Within r²SCAN, Ba3IrC4 in C2/m is found to have an interband ε2 (3 eV) of 5.0 and an interband ε2 (5 eV) of 4.3.

Ca2Zn17 in R-3m was studied in r²SCAN, where its interband ε2 (3 eV) equals 14 and its interband ε2 (5 eV) equals 3.9.

Ca3Cu7Al2 in R-3m was studied in r²SCAN, where its interband ε2 (3 eV) equals 6.0 and its interband ε2 (5 eV) equals 5.8.

CaPt2ZnAl in I-4m2 was studied in r²SCAN, where its interband ε2 (0.5 eV) equals 58, its interband ε2 (0.75 eV) equals 33, its interband ε2 (1 eV) equals 27, its interband ε2 (1.25 eV) equals 28, its interband ε2 (1.5 eV) equals 17 and its interband ε2 (2 eV) equals 15.

TiCr3Ge2C2 in P3m1 was studied in r²SCAN, where its interband ε2 (0.5 eV) equals 47, its interband ε2 (0.75 eV) equals 33, its interband ε2 (1 eV) equals 33, its interband ε2 (1.25 eV) equals 27, its interband ε2 (1.5 eV) equals 24 and its interband ε2 (2 eV) equals 20.

Au2ZnAl2 in Pmmn was studied in r²SCAN, where its interband ε2 (3 eV) equals 13 and its interband ε2 (5 eV) equals 4.2.

CaZnAl3 in I4mm was studied in r²SCAN, where its interband ε2 (0.5 eV) equals 15, its interband ε2 (0.75 eV) equals 32, its interband ε2 (1 eV) equals 30, its interband ε2 (1.25 eV) equals 19, its interband ε2 (1.5 eV) equals 22 and its interband ε2 (2 eV) equals 29.

Within r²SCAN, BaZnSn in P-6m2 is found to have an interband ε2 (3 eV) of 15 and an interband ε2 (5 eV) of 6.9.